Simulation summary

crystal; case; theory; remark; d_Ta-H [angstrom]; distance from Ta to its nearest bonded N neighbour [angstrom]; distance from Ta to its farthest bonded N neighbor [angstrom]; interatomic distance of the Ta-C bond (substrate to adsorbate) [angstrom]
bare θ-TaN(0001), ending in Ta; "surface Ta atom (bonded to H and 3 N, and to C of the adsorbate; level with the adsorbate-free surface's top heavy atom) beside reacted HCOOH (split into CH2O (on Ta) and O (on Ta)), coverage 1.12 per nm²"; r²SCAN+rVV10; "the surface is metastable, as it has a lower form; other products may be lower"; 2.08; 2.23; 2.28; 2.20